First-principles data

According to vdW-DF-cx, a (110)-oriented ordered Mg$_{0.8}$Zn$_{0.2}$Ag surface in P4/mmm (4.6 Å film) has an electronic density of states near the Fermi level (within about 0.2 eV) of 0.447 states/eV per atom.